| Crystal | Space group | Theory | Total magnetic moment per atom [μB per atom] |
|---|---|---|---|
| NaHg4F5 | I4/mmm | r2SCAN | 0.00 |
| CuFeCl4 | P-42c | r2SCAN+rVV10 | 0.00 |
| RuCl2F2 | Cmmm | r2SCAN+rVV10 | 0.00 |
| beta-Rh2As | - | PBE | 0.00 |
| K2NaInAs2 | Ibam | r2SCAN+rVV10 | 0.00 |
| LaRh2Sb2 | P4/nmm | r2SCAN | 0.00 |
| LiAsTeS | C2 | r2SCAN+D4 | 0.00 |
| MnHf3N4 | Pm-3m | r2SCAN | 0.00 |
| delta-titanium mononitride | - | PBE | 0.00 |
| LiTaSe2 | P-6m2 | r2SCAN | 0.00 |
| Li2MgAu | F-43m | r2SCAN | 0.00 |
| disodium tellurite | P-3 | r2SCAN | 0.00 |
| LiTaO2 | R3m | r2SCAN | 0.00 |
| elpasolite-type Cs2AgInF6 | - | r2SCAN | 0.00 |
| K2LiCrBr6 | P-3m1 | r2SCAN+rVV10 | 0.00 |
| BaTh2S5 | I4/mcm | r2SCAN | 0.00 |